DFT results

DFT-PBE predicts that O8Si3Ti [P2/m, no. 10] has a reciprocal of the direction-averaged inverse hole effective mass of 1.646 m_0.

DFT-r2SCAN predicts that MgO5Zn4 [R3m, no. 160] (+1% biaxial strain in the (0001) plane, other dimensions held) has a reciprocal of the direction-averaged inverse hole effective mass of 0.696 m_0.

DFT-PBEsol predicts that vacancy-ordered double perovskite Cl6Cs2Sn (remark: doubtful) has a reciprocal of the direction-averaged inverse hole effective mass of 1.676 m_0.

r²SCAN+rVV10 predicts that O9Pb3TiZr2 [Amm2, no. 38] has a reciprocal of the direction-averaged inverse hole effective mass of 0.563 m_0.